Compound & Space group & Method & Result \\
\hline
GaInSe₂ & P6̄m2 & PBE+D3(BJ) & calculated band gap 0.5 eV \\
PtHfSi & F4̄3m & PBEsol0 & calculated direct gap Eg,dir 3.677 eV \\